Simulation summary

We ran HSE06 on GeSeS in I2$_{1}$2$_{1}$2$_{1}$ and found that its theoretical least direct gap is 2.91 eV.